DFT results

RPBE ΔSCF on r²SCAN+rVV10 geometries gives a Sb atom (bonded to 3 Si) of gaseous tris(trimethylsilyl)antimony (Sb(SiMe3)3) (free gas-phase molecule) (remark: its lab check passed, but lacked some of these elements; its calibration, in a metal, may not carry over) a Sb 3d5/2 XPS binding energy on the vacuum scale with single-line experimental calibration of 532.95 eV. HSE06 ΔSCF on r²SCAN+rVV10 geometries gives a Sb atom (bonded to 3 C) of gaseous triethylantimony (SbEt3) (free gas-phase molecule) (remark: its lab check passed, but lacked some of these elements; its calibration, in a metal, may not carry over) a Sb 3d5/2 XPS binding energy on the vacuum scale with single-line experimental calibration of 533.96 eV.